Calculated properties

MgBe$_{2}$Se$_{3}$ (space group Cmc2$_{1}$)
functional: r2SCAN meta-GGA
calculated band gap: 4.01 eV

Li$_{2}$SnSeS$_{2}$ (space group Cmc2$_{1}$)
functional: HSE06+D3
formation energy: -1.02 eV/atom

CaIrSn$_{2}$ (112) surface (space group Cmcm)
functional: r2SCAN+rVV10
work function: 3.99 eV

grattarolaite (Fe$_{3}$O$_{3}$(PO$_{4}$))
functional: r2SCAN meta-GGA
density: 4.07 g/cm³
energy above competing phases: 5 meV/atom
cohesive energy: 5.30 eV/atom
measured: density = 4.06 g/cm³ (single crystal, 298 K, X-ray diffraction)